[DD-r2SCANH] NdNbO4 (C2/c) (remark: 4f levels left out): calculated electronic band gap = 6.19 eV